Compound & System & Theory & Remark & Result \\
\hline
aqueous reaction HF + [Si(OH)3(OIn(OH)3)]⁻ → Si(OH)4 + [InF(OH)3]⁻ & undissociated molecules at 1 mol/L in pure water, no explicit solvent & PBE0-D3(BJ)/SMD//B3LYP-D4 & checked against only a few measurements; the continuum hydrates HF too weakly; continuum solvation is poor at so high a charge & G(products) − G(reactants) at 25 °C -26.5 kJ/mol \\
aqueous reaction Si(OH)2(NH2)(N(SiH3)2) + H3PO4 → Si(OH)2(NH2)(OP(O)(OH)2) + SiH3(NHSiH3) & undissociated molecules at 1 mol/L in pure water, no explicit solvent & PBE0-D3(BJ)/SMD//B3LYP-D4 & checked against only a few measurements & G(products) − G(reactants) at 25 °C -47.3 kJ/mol \\
the aqueous reaction H2O2 + Hf(OH)3(OAl(OH)2(H2O)) → Hf(OH)3(OOH) + Al(OH)3(H2O) & undissociated molecules at 1 mol/L in pure water, no explicit solvent & PBE0-D3(BJ)/SMD//B3LYP-D4 & checked against only a few measurements & G(products) − G(reactants) at 25 °C 17.6 kJ/mol \\
the aqueous reaction CH6O6Si4 (SMILES C[Si]12O[SiH]3O[SiH](O[SiH](O3)O1)O2) + HF → CH7FO6Si4 (SMILES C[Si]1(F)O[SiH]2O[SiH](O)O[SiH](O2)O1) & undissociated molecules at 1 mol/L in pure water, no explicit solvent & r²SCAN-D4/SMD//B3LYP-D4 & checked against only a few measurements; the continuum hydrates HF too weakly & G(products) − G(reactants) at 25 °C -83.4 kJ/mol \\
aqueous reaction CH3COOH + In(OH)2(AsH2)(H2O) → In(OH)2(OC(O)(CH3))(H2O) + AsH3 & undissociated molecules at 1 mol/L in pure water, no explicit solvent & LC-ωPBE-D3(BJ)/SMD//B3LYP-D4 & checked against only a few measurements & G(products) − G(reactants) at 25 °C 12.0 kJ/mol \\
aqueous reaction with reactants H2O and GeHF2(SiH3) and products H2 and GeF2(OH)(SiH3) & undissociated molecules at 1 mol/L in pure water, no explicit solvent & r²SCAN-D4/SMD//B3LYP-D4 & checked against only a few measurements & G(products) − G(reactants) at 25 °C -31.9 kJ/mol \\
the aqueous reaction Si(NH2)3(NHSi(NH2)3) + H3PO4 → Si(NH2)4 + Si(NH2)3(OP(O)(OH)2) & undissociated molecules at 1 mol/L in pure water, no explicit solvent & ωB97M-V/C-PCM//B3LYP-D4 & checked against only a few measurements & G(products) − G(reactants) at 25 °C -69.6 kJ/mol \\
aqueous reaction with reactants Br2 and In(OH)2(PH2)(H2O) and products PH2Br and InBr(OH)2(H2O) & undissociated molecules at 1 mol/L in pure water, no explicit solvent & PBE0-D3(BJ)/SMD//B3LYP-D4 & checked against only a few measurements & G(products) − G(reactants) at 25 °C -189.8 kJ/mol \\
reaction between HF and Sc(OH)2(OScF2(H2O))(H2O) in water yielding ScF3(H2O) and Sc(OH)3(H2O) & undissociated molecules at 1 mol/L in pure water, no explicit solvent & ωB97M-V/C-PCM//B3LYP-D4 & checked against only a few measurements & G(products) − G(reactants) at 25 °C -18.6 kJ/mol \\
the aqueous reaction H2SO4 + Al(OH)2(NHAl(OH)2(H2O))(H2O) → S(O)2(OH)(OAl(OH)2(H2O)) + Al(OH)2(NH2)(H2O) & undissociated molecules at 1 mol/L in pure water, no explicit solvent & DLPNO-CCSD(T)/CBS//B3LYP-D4 plus ωB97M-V/SMD solvation & checked against only a few measurements & G(products) − G(reactants) at 25 °C -93.6 kJ/mol \\
aqueous reaction H2O + [SiF3(OB(OH)3)]⁻ → [B(OH)4]⁻ + SiF3(OH) & undissociated molecules at 1 mol/L in pure water, no explicit solvent & PBE0-D3(BJ)/SMD//B3LYP-D4 & checked against only a few measurements & G(products) − G(reactants) at 25 °C 25.8 kJ/mol \\
the aqueous reaction H2SO4 + Mo(O)2(OH)(OMo(O)2(OH)) → S(O)2(OH)(OMo(O)2(OH)) + Mo(O)2(OH)2 & undissociated molecules at 1 mol/L in pure water, no explicit solvent & DLPNO-CCSD(T)/CBS//B3LYP-D4 plus ωB97M-V/SMD solvation & checked against only a few measurements & G(products) − G(reactants) at 25 °C 22.5 kJ/mol \\
the aqueous reaction SiF(NH2)2(NHSiH3) + H2O2 → SiH3(NH2) + SiF(NH2)2(OOH) & undissociated molecules at 1 mol/L in pure water, no explicit solvent & ωB97M-V/SMD//B3LYP-D4 & checked against only a few measurements & G(products) − G(reactants) at 25 °C -17.9 kJ/mol; electronic energy difference ΔE_el (products minus reactants) -13.6 kJ/mol \\
aqueous reaction with reactants HF and GaCl2(SbH2)(H2O) and products GaFCl2(H2O) and SbH3 & undissociated molecules at 1 mol/L in pure water, no explicit solvent & PBE0-D3(BJ)/SMD//B3LYP-D4 & checked against only a few measurements; the continuum hydrates HF too weakly & G(products) − G(reactants) at 25 °C -12.3 kJ/mol \\
aqueous reaction with reactants H2O2 and GeH2(GeH3)2 and products H2O and GeH2(GeH3)(OGeH3) & undissociated molecules at 1 mol/L in pure water, no explicit solvent & LC-ωPBE-D3(BJ)/SMD//B3LYP-D4 & checked against only a few measurements & G(products) − G(reactants) at 25 °C -339.6 kJ/mol \\
aqueous reaction with reactants HF and Si(OH)3(SiH2OH) and products SiH3(OH) and SiF(OH)3 & undissociated molecules at 1 mol/L in pure water, no explicit solvent & DLPNO-CCSD(T)/CBS//B3LYP-D4 plus ωB97M-V/SMD solvation & checked against only a few measurements; the continuum hydrates HF too weakly & G(products) − G(reactants) at 25 °C -170.8 kJ/mol \\
the aqueous reaction HF + SiH(OH)(SiH3)2 → SiHF(OH)(SiH3) + SiH4 & undissociated molecules at 1 mol/L in pure water, no explicit solvent & DLPNO-CCSD(T)/CBS//B3LYP-D4 plus ωB97M-V/SMD solvation & checked against only a few measurements; the continuum hydrates HF too weakly & G(products) − G(reactants) at 25 °C -138.5 kJ/mol \\
the aqueous reaction HF + SiHCl(SiH3)2 → HCl + SiHF(SiH3)2 & undissociated molecules at 1 mol/L in pure water, no explicit solvent & PBE0-D3(BJ)/SMD//B3LYP-D4 & checked against only a few measurements; the continuum hydrates HF too weakly & G(products) − G(reactants) at 25 °C -7.7 kJ/mol \\
aqueous reaction H3PO4 + Si(OH)3(OSiF(OSi(OH)3)2) → SiF(OSi(OH)3)2(OP(O)(OH)2) + Si(OH)4 & undissociated molecules at 1 mol/L in pure water, no explicit solvent & DLPNO-CCSD(T)/CBS//B3LYP-D4 plus ωB97M-V/SMD solvation & checked against only a few measurements & G(products) − G(reactants) at 25 °C 3.5 kJ/mol \\
aqueous reaction with reactants HCl and Ge(OH)2(GeH3)2 and products GeH4 and GeCl(OH)2(GeH3) & undissociated molecules at 1 mol/L in pure water, no explicit solvent & LC-ωPBE-D3(BJ)/SMD//B3LYP-D4 & checked against only a few measurements & G(products) − G(reactants) at 25 °C -55.9 kJ/mol \\
aqueous reaction NH3 + Ga(OH)2(NHGa(OH)2(H2O))(H2O) → Ga(OH)2(NH2)(H2O) + Ga(OH)2(NH2)(H2O) & undissociated molecules at 1 mol/L in pure water, no explicit solvent & DLPNO-CCSD(T)/CBS//B3LYP-D4 plus ωB97M-V/SMD solvation & checked against only a few measurements & G(products) − G(reactants) at 25 °C -56.2 kJ/mol \\
formation of Si(NH2)3(OP(O)(OH)2) and NH3 from Si(NH2)4 and H3PO4 in water & undissociated molecules at 1 mol/L in pure water, no explicit solvent & r²SCAN-D4/SMD//B3LYP-D4 & checked against only a few measurements & G(products) − G(reactants) at 25 °C -91.3 kJ/mol \\
aqueous reaction CH3COOH + Ga(OH)2(AsH2)(H2O) → Ga(OH)2(OC(O)(CH3))(H2O) + AsH3 & undissociated molecules at 1 mol/L in pure water, no explicit solvent & r²SCAN-D4/SMD//B3LYP-D4 & checked against only a few measurements & G(products) − G(reactants) at 25 °C -21.7 kJ/mol \\
aqueous reaction with reactants Si(OH)3(NHCH3) and HF and products CH3(NH2) and SiF(OH)3 & undissociated molecules at 1 mol/L in pure water, no explicit solvent & ωB97M-V/C-PCM//B3LYP-D4 & checked against only a few measurements & G(products) − G(reactants) at 25 °C -82.7 kJ/mol \\